Computed values

With r2SCAN+rVV10, we obtain for the neutral V_Cd defect in cubic MgCd₃Te₄ (space group P-43m) (under cadmium-rich conditions) a unrelaxed formation energy of 3.37 eV.
Calculations on Scᵢ migration in half-Heusler ScPdSb (path: the easiest) with HSE06 on a learned potential's paths yield a migration barrier of 1.75 eV.
With HSE06, we obtain for a (010) slab of orthorhombic KClO₃ (space group Pnma) (outermost layer O, subsurface KClO, from the bulk band edges) an electron affinity of 0.7 eV.
With r2SCAN+rVV10 with HSE06 band edges, we obtain for the Sb_Se defect in tetragonal Ba₂TeSe₂ (space group I4/mmm) (remark: further charges may be stable) an emission width at 300 K (electron capture at charge 0) of 0.31 eV.
Calculations on a (001) slab of orthorhombic HfCoP (space group Pnma) (outermost layer Co, subsurface P) with r2SCAN yield a tensile surface stress averaged over directions of 1.6 N/m.
Calculations on Zn vacancy in AgZn3InS5 (space group P1) (site 1a at 0.5 0.34 0.01) with r2SCAN with HSE06 band edges (remark: further charges may be stable) yield a transition level above valence band (+2/0) of 0.23 eV, a transition level below conduction band (+2/0) of 2.17 eV, a transition level above valence band (-1/-2) of 0.96 eV and a transition level below conduction band (-1/-2) of 1.44 eV.
Calculations on Mg on La's site in LaCuHf2N4 (space group Cmcm) (in equilibrium with the phases into which the crystal would decompose) with r2SCAN with HSE06 band edges (remark: further charges may be stable) yield a formation energy with Fermi level at valence band top (charge 0) of 2.65 eV and a formation energy with Fermi level at valence band top (charge -1) of 2.73 eV.
Calculations on a (110) slab of cubic TbCu₄Au (space group F-43m) (outermost layer TbCu₂Au, subsurface 2 Cu and, on the other side, outermost layer 2 Cu, subsurface TbCu₂Au) with r2SCAN yield a mean surface energy of 1.64 J/m² and a mean tensile surface stress averaged over directions of 1.3 N/m.